{"formula": "ZB GaAs", "case": "Sn atom occupying a Ga lattice site neighboring a Zn atom occupying a Ga lattice site, charge 0, atom: Sn with 4 As at 2.58 to 2.61 Å, part of the defect", "xc": "r²SCAN ΔSCF", "remark": "such values missed their lab check, which had only other elements; one k-point can split like atoms by about 0.3 eV", "core-level Sn 3d binding-energy shift (relative to Sn on Ga's site at charge +1) [eV]": -0.28, "initial-state part of the Sn 3d shift (relative to Sn on Ga's site at charge +1) [eV]": -0.28, "final-state (screening) part of the Sn 3d shift (relative to Sn on Ga's site at charge +1) [eV]": 0.00}
{"formula": "C", "sg": "Fd-3m", "case": "Be on C's site next to Sn on C's site, charge 0, atom: Sn with 6 C at 1.96 to 2.30 Å and 1 Be at 2.06 Å, part of the defect", "xc": "PBEsol ΔSCF on r²SCAN geometries", "remark": "such values missed their lab check, which had only other elements; one k-point can split like atoms by about 0.3 eV", "core-level Sn 3d binding-energy shift (relative to Sn on C's site at charge 0) [eV]": 0.25}